Calculated properties

rearranged amorphous Si₃N₄ with F and NH, one impact of a neutral 5 eV O atom, incident along the normal, on a line that passes 1.77 Å from H 0.7 Å above the top and 1.30 Å from N at the top, slab at 0 K by r2SCAN molecular dynamics (remark: one trajectory, not a mean; a learned potential made the glass) => maximum depth d_max of O below the topmost host atom (negative above it) 0.18 angstrom, closest approach d_min of the incident particle to any F atom 2.88 angstrom, closest approach d_min of the incident particle to any H atom 1.72 angstrom, closest approach d_min of the incident particle to any N atom 1.39 angstrom, closest approach d_min of the incident particle to any Si atom 1.39 angstrom